DFT results

[r2SCAN+rVV10] monoclinic TlIn₂GaCl₄ (#10): hole mass (along b) = 0.39 m_e, hole mass (at 8° from the normal to the bc plane) = 0.40 m_e, hole mass (at 8° from c) = 0.41 m_e
[r2SCAN+U] orthorhombic Ba₂FeO₄ (#62): hole mass (along b) = 22 m_e, hole mass (along a) = 38 m_e, hole mass (along c) = 46 m_e
[r2SCAN+rVV10] ZnF2·4H2O (Pca21): hole mass (along b) = 2.9 m_e, hole mass (along c) = 20 m_e, hole mass (along a) = 32 m_e
[r2SCAN+rVV10] monoclinic RbSn₃Cl₇ (#12): hole mass (at 4° from [101]) = 0.81 m_e, hole mass (along b) = 1.3 m_e, hole mass (at 11° from [10−1]) = 4.1 m_e
[r2SCAN+rVV10] rhombohedral gallium antimonide (#166): hole mass (in the ab plane) = 0.29 m_e, hole mass (along c) = 0.14 m_e; vs measured: GaSb (F-43m): hole mass = 0.28 m_e
[r²SCAN] tetragonal SrMg₃TiN₄ (#88): hole mass (in the ab plane) = 2.3 m_e, hole mass (along c) = 3.2 m_e
[r²SCAN] monoclinic BaAl₄O₇ (#15): hole mass (along c) = 0.64 m_e
[r²SCAN] Sr2CdPuO6 (P21/c): hole mass (along b) = 4.5 m_e, hole mass (along c) = 24 m_e
[r2SCAN+U] triclinic NiP₂O₇ (#2): hole mass (at 17° from [011]) = 3.0 m_e, hole mass (at 8° from [1−11]) = 6.2 m_e, hole mass (at 12° from [110]) = 22 m_e
[r²SCAN] monoclinic Ag₃SCl (#4): hole mass (along a) = 0.68 m_e, hole mass (along b) = 1.3 m_e, hole mass (along c) = 2.6 m_e
[r2SCAN+rVV10] RbNaAgAs (P21/m): hole mass (along b) = 0.70 m_e, hole mass (at 7° from the normal to the ab plane) = 1.7 m_e, hole mass (at 7° from a) = 1.7 m_e
[r²SCAN] YAgS2 (P2/m): hole mass (along b) = 0.47 m_e, hole mass (at 9° from a) = 0.67 m_e, hole mass (at 9° from the normal to the ab plane) = 1.9 m_e